The F–F complex (F_O–F_O) in orthorhombic hafnium dioxide (HfO₂) (Pca2₁, no. 29) (charge +1, spin 1/2, on the O site with 3 Hf at a mean 2.10 Å and the O site with 3 Hf at a mean 2.10 Å, about C1 symmetry, nucleus: Hf with 7 O at 2.05 to 2.23 Å, 3.34 Å from the atom with the most spin) was studied in r²SCAN on HSE06 geometries (remark: hardly checked against measurements for such a metal; this charge is never the stable one; the electron may be partly the host's own; the orbital term is left out, and may be large; the isotropic part lacks core polarization), where its A_iso(¹⁷⁷Hf) equals 32.3 MHz and its dipolar ¹⁷⁷Hf hyperfine coupling constant T (A∥ = a_iso + 2T) equals -0.92 MHz.